Calculated properties

We ran DFT (LDA) on Br6Cd2Sr (space group C2/m) and found that its m_e* is 0.31 mₑ.